DFT results

Compound & Symmetry & System & Functional & Remark & Result \\
\hline
BeCa$_2$O$_7$Si$_2$ & P$\bar{4}$2$_1$m, No. 113 & - & r2SCAN meta-GGA & - & calculated hydrostatic band-gap deformation potential (∂E$_g$/∂ ln V) -4.26 eV; band gap pressure coefficient 36.5 meV per GPa; calculated derivative of the smallest direct bandgap with respect to ln V -4.63 eV \\
O$_5$Sc$_2$Ti & Cmcm, No. 63 & temperature: 300 & r2SCAN+U & - & κ$_L$ along c at 300 K (r2SCAN+U, phonon BTE) 11.02 W m-1 K-1 \\
NbSnTi$_2$ & Fm$\bar{3}$m, No. 225 & - & r2SCAN, for the best-conducting or the mean polarisation & above a zero of ε1 at 0.50 eV that is too damped to count & first plasmon energy E$_p$ (best-conducting or mean polarisation) 18.38 eV \\
Pd$_2$SbTe & P$\bar{6}$m2, No. 187 & - & r2SCAN meta-GGA & - & second-largest principal plasma energy ħω_p as a fraction of the largest 1; α$_{sol}$ (flat surface) 29 %; T$_{vis}$ (daylight, 10 nm thick film) 31 %; Q$_{LSP}$ (−ε′/ε″) at 633 nm 0.87; reflectance (633 nm) 70 %; reflectance difference between polarizations at 633 nm 8 points \\
C$_3$NTi$_4$ & R$\bar{3}$m, No. 166 & spin-orbit: if heavy & phonons alone in r2SCAN, at 300 K & - & resistivity due to phonon scattering at 300 K, calculated with the r2SCAN functional and any correction for spin-orbit interaction 13.81 uOhm cm; r2SCAN electron mean free path at 300 K, including any spin-orbit correction 13.3 nm \\
ordered Hg$_{0.8}$Zn$_{0.2}$Te & R3m, No. 160 & - & r2SCAN+rVV10 & - & ΔE$_f$ -0.23 eV/atom \\
B$_2$Cu$_2$SSe$_3$ & C2, No. 5 & - & HSE06 hybrid DFT & - & calculated E$_g$^dir 2.36 eV; calculated band gap in the presence of spin-orbit coupling 2.34 eV \\
AsTeSe2 & P1 & - & HSE06 hybrid DFT & - & calculated electronic band gap 1.69 eV \\
Ir$_2$ScSi$_2$ & I4/mmm, No. 139 & - & r2SCAN meta-GGA & - & rms Fermi velocity 5.51 10⁵ m/s; plasma frequency along the a axis 3.91 eV; plasma energy along the b direction 3.91 eV; ω$_p$,c 5.44 eV \\
Mo$_2$O$_8$Zr & C2/c, No. 15 & - & Meep, on r2SCAN with the gap of HSE06 & - & efficiency η of a metalens zone (λ = 532 nm) 42.4 % \\
Dy3CuSiS7 & P63, no. 173 & - & at 0 K, r2SCAN & - & largest linear electro-optic coefficient at constant strain 1.39 pm/V; n³r^S/ε in the optimum orientation (ε ∥ applied field) 1.46 pm/V; largest n³r at constant strain 24.0 pm/V \\
Rh$_3$Si$_2$Sr & Imma, No. 74 & - & r2SCAN meta-GGA & - & atomic volume 16.5 Å³ per atom \\